Simulation summary

| compound | case | method | remark | initial-state oxygen 1s core-electron binding energy minus its mean value in the film without defects [eV] | O 1s BE shift (initial state only, same atom, defective minus pristine) [eV] |
|---|---|---|---|---|---|
| amorphous indium gallium oxide with an atomic In:Ga ratio of 1:1 | O atom (bonded to 3 Ga; 3.79 Å from the defect) at two interstitial H from a split H2 (charge 0; as one H on metal and a hydroxyl; the metals nearest to either H are In at 1.8 Å, Ga at 2.3 Å, In at 2.7 Å, In at 2.7 Å and In at 2.8 Å) | r2SCAN meta-GGA | not checked against measurements; a learned potential made the glass; with the core hole its sign may differ | 0.14 | -0.05 |
| amorphous oxide with a metal composition of In:Ga:Zn = 4:1:1 | O atom (bonded to 3 In; 2.99 Å from the defect) at an O vacancy with one H 3.5 Å away (charge -1; as H on metal; the missing O was bonded to 2 In and 1 Ga; the metals nearest to the vacant site are In at 1.7 Å, In at 1.8 Å, In at 2.1 Å, In at 3.0 Å and In at 3.6 Å) | r2SCAN meta-GGA | not checked against measurements; a learned potential made the glass; it may ionize in a larger cell; metals trap two of the electrons, and in HSE06 such forms are almost never as stable as charge +1; without the cell's charged background, about 0.2 eV higher per unit of positive charge; with the core hole its sign may differ | -0.51 | -0.04 |
| amorphous gallium zinc oxide with an atomic Ga:Zn ratio of 1:2 | O atom (bonded to 2 Ga and 1 Zn; 2.82 Å from the defect) at an O vacancy holding one H (charge +1; as H on metal; the missing O was bonded to 3 Ga; nearest metals Ga at 1.8 Å, Ga at 1.9 Å, Ga at 2.5 Å, Zn at 3.4 Å and Zn at 3.6 Å) | r2SCAN meta-GGA | not checked against measurements; a learned potential made the glass; includes a lasting rearrangement of the glass; without the cell's charged background, about 0.2 eV higher per unit of positive charge; with the core hole its sign may differ | 0.53 | 0.00 |
| amorphous oxide with a metal composition of In:Ga:Zn = 1:2:1 | O atom (bonded to 1 In and 2 Ga; 3.56 Å from the defect) (the lower in shift of 2 such) at an O vacancy holding two H (charge +2; as one H on metal and a hydroxyl; the missing O was bonded to 1 In, 1 Ga and 1 Zn; nearest metals Zn at 1.9 Å, Ga at 2.1 Å, In at 2.9 Å, Ga at 3.3 Å and Ga at 3.3 Å) | r2SCAN meta-GGA | not checked against measurements; a learned potential made the glass; without the cell's charged background, about 0.2 eV higher per unit of positive charge; with the core hole its sign may differ | -0.21 | -0.05 |